First-principles data

bare silicon (001) surface with a 2×1 reconstruction, band of the Si-H stretch of SiH bonded to C and two Si (one mode per cell) at the reacting site after the step Si2H6(g) → Si2H5* + H* (at the two atoms of one dimer (bare Si and bare C)), slab model with a cell area of 2.4 nm²
functional: PBEsol
remark: not checked against measurements; the product may have lower forms; rough, from few k-points
IIR per cell (in-plane, x + y): 4.7 km/mol

OH-terminated α-cristobalite SiO₂(101) with 4.9 single Si-OH groups per nm², band of the bend of OH bonded to Si (mixed with the motion of the slab's own bonds; Si-O stretch of OH bonded to Si; 2 modes per cell) at the reacting site before the step O-H* + Hf(NEtMe)4 → O-Hf(NEtMe)3* + HNEtMe, slab model with a cell area of 1.6 nm²
functional: PBEsol
remark: not checked against measurements
IR intensity per cell with the field normal to the surface: 11 km/mol